[r²SCAN] K2Hg3Ge2S8 (space group Aea2): volumetric mass density = 4.52 g/cm³, E_hull (compound itself excluded from the hull) = -19 meV atom⁻¹, cohesive energy per atom = 2.96 eV atom⁻¹; vs expt.: density = 4.674 g/cm³ (α, orthorhombic, from X-ray cell)
[r2SCAN+U] pyrochlore V₂Lu₂O₇ (space group Fd3̄m): volumetric mass density = 7.71 g/cm³, E_hull (compound itself excluded from the hull) = 35 meV atom⁻¹
[r2SCAN+rVV10] trigonal Mg₂SrN₂ (space group P3̄m1): volumetric mass density = 3.83 g/cm³, E_hull (compound itself excluded from the hull) = -42 meV atom⁻¹, cohesive energy per atom = 3.96 eV atom⁻¹
[GGA-PBEsol] Al2Ge2O7 (space group C2/c): volumetric mass density = 4.07 g/cm³, E_hull (compound itself excluded from the hull) = 48 meV atom⁻¹
[r²SCAN] orthorhombic NbBiO₄ (space group Cmc2₁): volumetric mass density = 7.28 g/cm³, E_hull (compound itself excluded from the hull) = 25 meV atom⁻¹, cohesive energy per atom = 5.63 eV atom⁻¹; vs expt.: NbBiO4 (phase not stated): density = 7.297 g/cm³ (from XRD lattice parameters)
[r2SCAN+rVV10] hexagonal GdSiB (space group P6̄m2): volumetric mass density = 7.09 g/cm³, E_hull (compound itself excluded from the hull) = 25 meV atom⁻¹, cohesive energy per atom = 5.85 eV atom⁻¹, N(EF) = 0.19 per eV per atom
[r2SCAN+rVV10] triclinic Nb₃S₅ (space group P1): volumetric mass density = 5.02 g/cm³, E_hull (compound itself excluded from the hull) = -21 meV atom⁻¹, cohesive energy per atom = 5.80 eV atom⁻¹, N(EF) = 0.08 per eV per atom
[r2SCAN+rVV10] monoclinic Pr₄BBr₅ (space group C2/m): volumetric mass density = 5.31 g/cm³, E_hull (compound itself excluded from the hull) = -6 meV atom⁻¹, N(EF) = 0.40 per eV per atom
[r2SCAN+rVV10] Cu2CdSiSe2S2 (space group C2): volumetric mass density = 4.99 g/cm³, E_hull (compound itself excluded from the hull) = 13 meV atom⁻¹, cohesive energy per atom = 3.78 eV atom⁻¹
[r²SCAN] hcp Y (space group P63/mmc), no spin: volumetric mass density = 4.41 g/cm³, cohesive energy per atom = 4.08 eV atom⁻¹, N(EF) = 1.822 per eV per atom; vs expt.: Y (P63/mmc): cohesive energy = 422 kJ/mol (sublimation enthalpy); Y (α, hcp, P63/mmc): density = 4.478 g/cm³
[r²SCAN] trigonal Pr₇LaCs₂₄Sb₁₆O₄₈ (space group P3̄m1): volumetric mass density = 5.20 g/cm³, E_hull (compound itself excluded from the hull) = 0 meV atom⁻¹
[GGA-PBEsol] tetragonal Fe₂YSi₂ (space group I4/mmm): volumetric mass density = 5.89 g/cm³, E_hull (compound itself excluded from the hull) = -57 meV atom⁻¹, N(EF) = 0.88 per eV per atom
[r²SCAN] hexagonal Ni₂SrGe (space group P6₃/mmc): volumetric mass density = 6.07 g/cm³, E_hull (compound itself excluded from the hull) = -1 meV atom⁻¹, cohesive energy per atom = 4.15 eV atom⁻¹, N(EF) = 0.55 per eV per atom
[r²SCAN] rock-salt LaSb (space group Fm-3m): volumetric mass density = 6.12 g/cm³, cohesive energy per atom = 4.77 eV atom⁻¹, N(EF) = 0.059 per eV per atom; vs expt.: cohesive energy = 913 kJ/mol (heats of formation)
[r²SCAN] hexagonal Co₄FePr (space group P6̄m2): volumetric mass density = 8.17 g/cm³, E_hull (compound itself excluded from the hull) = 75 meV atom⁻¹, N(EF) = 0.66 per eV per atom
[r²SCAN] monoclinic Mn₄SrO₈ (space group C2/m): volumetric mass density = 4.05 g/cm³, E_hull (compound itself excluded from the hull) = 38 meV atom⁻¹, cohesive energy per atom = 5.13 eV atom⁻¹